Computed values

According to PBE0-D3(BJ)//ωB97X-D3(BJ), RhF6 + SiCl4 → RhClF5 + SiCl3F (gas-phase ligand exchange) (remark: not checked against measurements) has a relative enthalpy of the transition state at 298 K, quartet path, step 1/2, versus separated reactants of -21.6 kJ mol⁻¹. According to ωB97M-V//ωB97X-D3(BJ), the gas-phase reaction Si(CH3)2(N(CH3)2)2 + Si(NH2)(OSiH3)3 → Si(CH3)2(NH2)(N(CH3)2) + Si(OSiH3)3(N(CH3)2) (second reactant: a molecular model of an amino group on oxide; surface modeled: silicon oxynitride) (remark: not checked against measurements; part of the path wasn't followed, so the barrier may be higher) has a ΔH‡(298 K) from separated reactants on the singlet surface of 89.3 kJ mol⁻¹.